Calculated properties

clean Si(001)-(2×1) surface, reaction SiH2Cl2(g) → SiHCl2* + H* (dissociative adsorption) at neighbouring atoms of two dimers in one row (bare Si and bare Si), 2.36 nm² surface cell | rev-vdW-DF2//r2SCAN+rVV10 (remark: not checked against measurements) | energy of adsorption before reaction, with negative values for bound states -0.49 eV
α-cristobalite SiO2(101) with 4.9 single silanols per nm², reaction O-SiHMe(OEt)* + O3 → O-SiMe(OEt)(OOOH)* (oxidant's insertion; following O-H* + SiHMe(OEt)2 → O-SiHMe(OEt)* + EtOH; the grafted Si is bonded to one O of the surface), 1.63 nm² cell | RPBE//r2SCAN+rVV10 (remark: not checked against measurements) | energy of adsorption before reaction, with negative values for bound states 0.22 eV | reaction energy with the separated reactants as the zero of energy, to the product -2.84 eV | reaction energy ΔE, separated reactants → product, at the most favorable site found -2.95 eV
Ge(110), with one H on each top Ge atom, etch step (*Ge)(*GeH)2Ge(OH) + HF(g) → (*GeH)2GeF(OH) + *GeH (HF breaking the Ge-Ge back bond), 1.36 nm² cell | RPBE//r2SCAN+rVV10 (remark: not checked against measurements) | energy change on adsorption of the intact reactant (negative if bound) -0.30 eV | product energy minus the sum of the isolated reactant energies 0.12 eV
hydroxylated monoclinic HfO2(-111) surface with terminal and bridging OH densities of 2.3 and 2.3 nm⁻², respectively, reaction O-GaEt2* + H2O → O-GaEt(OH)* + C2H6 (co-reactant's ligand exchange; following O-H* + GaEt3 → O-GaEt2* + C2H6; the grafted Ga is bonded to one O and one OH of the surface), 1.31 nm² surface cell | ωB97M-V//r2SCAN+rVV10 (remark: not checked against measurements) | energy of adsorption before reaction, with negative values for bound states -1.41 eV | reaction energy from separated reactants to separated products -1.57 eV | reaction energy excluding product desorption (separated reactants to adsorbed products) -1.97 eV | product desorption energy 0.40 eV